With HSE06 hybrid DFT, we obtain for tetragonal ordered SrSe₀.₂₅S₀.₇₅ (P4/mmm) a calculated least direct gap of 3.26 eV, a calculated band gap with spin-orbit coupling of 3.15 eV and a calculated least direct gap with spin-orbit coupling of 3.15 eV.